{"compound": "tetragonal BaRu2Si2", "space_group": "#139", "method": "r2SCAN", "electrons per atom (filled shells, Ba 5p)": 6.0, "band centre from the Fermi level (filled shells, Ba 5p) [eV]": -13.27, "electrons per atom (filled shells, Ru 4d)": 7.7, "band centre from the Fermi level (filled shells, Ru 4d) [eV]": -2.38, "electrons per atom (filled shells, Si 3p)": 2.8, "band centre from the Fermi level (filled shells, Si 3p) [eV]": -3.06}
{"compound": "orthorhombic MgZn2Ga3", "space_group": "#65", "method": "r2SCAN", "electrons per atom (filled shells, Zn 3d)": 10, "band centre from the Fermi level (filled shells, Zn 3d) [eV]": -7.84, "electrons per atom (filled shells, Ga 4s)": 1.4, "band centre from the Fermi level (filled shells, Ga 4s) [eV]": -6.13, "electrons per atom (filled shells, Ga 4p)": 2.7, "band centre from the Fermi level (filled shells, Ga 4p) [eV]": -3.94}
{"compound": "orthorhombic YPtSi", "space_group": "#62", "method": "r2SCAN", "electrons per atom (filled shells, Y 4d)": 2.1, "band centre from the Fermi level (filled shells, Y 4d) [eV]": -2.93, "electrons per atom (filled shells, Pt 5d)": 8.9, "band centre from the Fermi level (filled shells, Pt 5d) [eV]": -3.98, "electrons per atom (filled shells, Si 3p)": 3.0, "band centre from the Fermi level (filled shells, Si 3p) [eV]": -3.34}
{"compound": "monoclinic AcNbVO6", "space_group": "#5", "method": "r2SCAN+U", "electrons per atom (filled shells, Ac 6d)": 0.9, "band centre from the valence band top (filled shells, Ac 6d) [eV]": -4.15, "electrons per atom (filled shells, Ac 5f)": 0.4, "band centre from the valence band top (filled shells, Ac 5f) [eV]": -3.41, "electrons per atom (filled shells, Nb 4d)": 2.5, "band centre from the valence band top (filled shells, Nb 4d) [eV]": -4.99}
{"compound": "orthorhombic Y3Sc2Ag3", "space_group": "#71", "method": "r2SCAN", "electrons per atom (filled shells, Y 4d)": 2.2, "band centre from the Fermi level (filled shells, Y 4d) [eV]": -1.72, "electrons per atom (filled shells, Sc 3d)": 1.8, "band centre from the Fermi level (filled shells, Sc 3d) [eV]": -0.85, "electrons per atom (filled shells, Ag 4d)": 9.7, "band centre from the Fermi level (filled shells, Ag 4d) [eV]": -5.30}
{"compound": "Mn3CrSe6", "space_group": "R-3", "method": "r2SCAN", "electrons per atom (filled shells, Mn 3d)": 5.3, "band centre from the Fermi level (filled shells, Mn 3d) [eV]": -3.62, "electrons per atom (filled shells, Cr 3d)": 4.8, "band centre from the Fermi level (filled shells, Cr 3d) [eV]": -2.50, "electrons per atom (filled shells, Se 4p)": 4.7, "band centre from the Fermi level (filled shells, Se 4p) [eV]": -3.29}
{"compound": "rhombohedral GdScO3", "space_group": "#148", "method": "r2SCAN", "electrons per atom (filled shells, O 2p)": 4.9, "band centre from the valence band top (filled shells, O 2p) [eV]": -1.53}
{"compound": "orthorhombic La5Ga2", "space_group": "#72", "method": "r2SCAN", "electrons per atom (filled shells, La 5d)": 2.3, "band centre from the Fermi level (filled shells, La 5d) [eV]": -1.14, "electrons per atom (filled shells, La 4f)": 0.1, "band centre from the Fermi level (filled shells, La 4f) [eV]": -0.80, "electrons per atom (filled shells, Ga 4s)": 1.2, "band centre from the Fermi level (filled shells, Ga 4s) [eV]": -5.82}
{"compound": "orthorhombic K2CuCrSe4", "space_group": "#70", "method": "r2SCAN+rVV10", "electrons per atom (filled shells, Se 4p)": 4.7, "band centre from the Fermi level (filled shells, Se 4p) [eV]": -2.63}
{"compound": "monoclinic CoU2S5", "space_group": "#15", "method": "r2SCAN", "electrons per atom (filled shells, Co 3d)": 7.7, "band centre from the Fermi level (filled shells, Co 3d) [eV]": -1.81, "electrons per atom (filled shells, U 6d)": 2.4, "electrons per atom (filled shells, U 5f)": 2.9, "band centre from the Fermi level (filled shells, U 5f) [eV]": -1.07, "electrons per atom (filled shells, S 3p)": 4.4}
{"compound": "Al3AsTe3", "space_group": "Cm", "method": "r2SCAN+rVV10", "electrons per atom (filled shells, Al 3p)": 1.8, "electrons per atom (filled shells, As 4s)": 1.5, "band centre from the valence band top (filled shells, As 4s) [eV]": -11.83, "electrons per atom (filled shells, As 4p)": 3.9, "band centre from the valence band top (filled shells, As 4p) [eV]": -3.70, "electrons per atom (filled shells, Te 5s)": 1.7}
{"compound": "orthorhombic Ca2Co2GeC", "space_group": "#71", "method": "r2SCAN", "electrons per atom (filled shells, Co 3d)": 8.0, "band centre from the Fermi level (filled shells, Co 3d) [eV]": -1.92, "electrons per atom (filled shells, Ge 4s)": 1.6, "band centre from the Fermi level (filled shells, Ge 4s) [eV]": -9.00, "electrons per atom (filled shells, Ge 4p)": 3.5, "band centre from the Fermi level (filled shells, Ge 4p) [eV]": -2.96}
{"compound": "orthorhombic C8H4ClF3N4", "space_group": "#19", "method": "r2SCAN+rVV10", "electrons per atom (filled shells, C 2p)": 2.4, "band centre from the valence band top (filled shells, C 2p) [eV]": -5.18, "electrons per atom (filled shells, H 1s)": 0.7, "band centre from the valence band top (filled shells, H 1s) [eV]": -5.94, "electrons per atom (filled shells, N 2p)": 3.4, "band centre from the valence band top (filled shells, N 2p) [eV]": -3.83}
{"compound": "triclinic C7H5NdO7S", "space_group": "#2", "method": "r2SCAN+rVV10", "electrons per atom (filled shells, O 2p)": 4.8, "band centre from the valence band top (filled shells, O 2p) [eV]": -3.95, "electrons per atom (filled shells, S 3p)": 1.4, "band centre from the valence band top (filled shells, S 3p) [eV]": -7.40}
{"compound": "orthorhombic RhF6", "method": "r2SCAN+rVV10", "electrons per atom (filled shells, Rh 4d)": 6.1, "band centre from the valence band top (filled shells, Rh 4d) [eV]": -4.83, "electrons per atom (filled shells, F 2p)": 5.3, "band centre from the valence band top (filled shells, F 2p) [eV]": -2.11}
{"compound": "hexagonal LaNi3Pt2", "space_group": "#191", "method": "r2SCAN", "electrons per atom (filled shells, La 5d)": 2.2, "band centre from the Fermi level (filled shells, La 5d) [eV]": -3.10, "electrons per atom (filled shells, La 4f)": 0.2, "band centre from the Fermi level (filled shells, La 4f) [eV]": -2.11, "electrons per atom (filled shells, Ni 3d)": 8.8, "band centre from the Fermi level (filled shells, Ni 3d) [eV]": -1.72}